Task: estimate the PBEsol result for ordered Cd0.4Zn0.6Te [I-4m2, tetragonal].
Answer: mean atomic volume 30.3 A^3/atom

Task: estimate the PBEsol result for ReSnTeS2Se [Cm] (+1.5% biaxial strain in the (010) plane).
Answer: mean atomic volume 23.7 A^3/atom